DFT results

compound  symmetry  functional  result
gallium aluminum oxide (GaAlO3)  Pna21  r2SCAN  effective electron mass in the b direction 0.35 mₑ; electron m* (∥ a) 0.35 mₑ; electron effective mass me* along the c direction 0.37 mₑ
trigonal Mn2Sb2O7  -  HSE06  calculated min. direct gap 2.22 eV; calculated E_gap with SO coupling 1.87 eV
scandium carbide (Sc4C7)  P21/c  r2SCAN  mean Bader atomic volume of scandium 9.6 Å³; mean Bader atomic volume of carbon 13.1 Å³
zirconium gold oxide (Zr2AuO)  Cmcm  r2SCAN  partial DOS of Zr 4d states at EF per eV and Zr atom 0.82; partial DOS of Au 5d states at EF per eV and Au atom 0.096; partial DOS of O 2p states at EF per eV and O atom 0.10
La2MoSiO8  P21/c  r2SCAN  calculated min. direct gap 3.11 eV
Mo2RhIr  Pmm2  r2SCAN  ε2^inter(0.5 eV) 38; ε2^inter(0.75 eV) 29; ε2^inter(1 eV) 28; ε2^inter(1.25 eV) 29; ε2^inter(1.5 eV) 34; ε2^inter(2 eV) 31
LaPd2Cu intermetallic  R-3m  r2SCAN  number of electrons in occupied 5d states per La atom 2.0; occupied La 5d band center relative to the Fermi level -2.52 eV; number of electrons in occupied 4f states per La atom 0.2; occupied La 4f band center relative to the Fermi level -2.36 eV; number of electrons in occupied 4d states per Pd atom 9.3; occupied Pd 4d band center relative to the Fermi level -3.09 eV
matlockite-type SrClF  P4/nmm  HSE06  calculated min. direct gap 7.36 eV; calculated E_gap with SO coupling 7.32 eV
bismuth nickel platinum oxide (BiNiPtO6)  P42nm  r2SCAN+U  average volume per atom 11.6 Å^3/atom
ruthenium iridium gallium germanide (RuIrGaGe)  F-43m  r2SCAN  optical dielectric constant (real part, 633 nm) 3.5; ε2 at 633 nm 16
Sr2CaCl6  P42/mnm  r2SCAN+rVV10  electron DOS effective mass 0.48 mₑ; effective conduction band density of states (300 K) 8.4e+18 cm^-3; E_CB2 − E_CB1 0.21 eV; mh* 2.7 mₑ; m*_DOS,h 2.6 mₑ; VB effective density of states at 300 K 1e+20 cm^-3
RbTl2SmBr6  R3  r2SCAN+rVV10  energy offset between the first and second valence bands 0.23 eV